Calculated properties

According to DFT (r2SCAN), a Ge substitutional on As (8-fold site) in Rh₄CaAs₃ (space group P4/mmm) (1 in 12) has a DOS within ~0.4 eV of EF of 0.396 states/eV per atom.

According to DFT (PBEsol), a neutral missing Y atom (next to 3 Al, 1 Ga and 7 Y) in Al₂GaY₈ (space group P-1) (33-atom cell) (remark: doubtful: it relaxed to a cell whose proportions differ from the given one's by over 8%) has a DOS within ~0.4 eV of EF of 1.077 states/eV per atom.